Compound, Case, Functional, Remark, Result
α-cristobalite SiO2(101) with 4.9 single silanols per nm², "reaction O-Ga(NMe2)2* + H → O-Ga(NMe2)* + HNMe2 (ligand's removal by a hydrogen atom; following O-H* + Ga(NMe2)3 → O-Ga(NMe2)2* + HNMe2; the grafted Ga is bonded to one O and one OH of the surface), 1.63 nm² cell", r²SCAN+rVV10, not checked against measurements, "adsorption energy before reaction (negative if bound) -0.11 eV; reaction energy (from the separated reactants to the separated products) -0.80 eV; reaction energy (from the separated reactants to the adsorbed products, before desorption) -1.76 eV; desorption energy of the gaseous product 0.96 eV"
H-terminated Ge(110) except at the reaction site, "reaction Si3H8(g) → Si3H7* + H* (dissociative adsorption) at two bonded surface atoms (bare Ge and bare Ge), 1.36 nm² cell", HSE06-D3(BJ)//r²SCAN+rVV10, not checked against measurements, adsorption energy before reaction (negative if bound) -0.75 eV; reaction energy (from the separated reactants to the product) -2.05 eV
clean Si(111) 2×2 surface with Si adatoms, "reaction Ga(C2H5)3(g) → Ga(C2H5)2* + C2H5* (dissociative adsorption; Ga(C2H5)2 goes to the Si rest atom and C2H5 to the Si adatom) at an adatom and the nearest rest atom (bare Si and bare Si), 1.54 nm² cell", r²SCAN+rVV10, not checked against measurements, adsorption energy before reaction (negative if bound) -1.38 eV; reaction energy (from the separated reactants to the product) -2.79 eV